* Ta3Ti2W (space group Cmmm): GGA-PBEsol (remark: without LO-TO splitting) highest Γ-point phonon frequency 229 1/cm
* monoclinic Ca5SeS3Te (space group Cm), in the unit cell of Sr5SeS3Te: HSE computed lowest direct bandgap 3.534 eV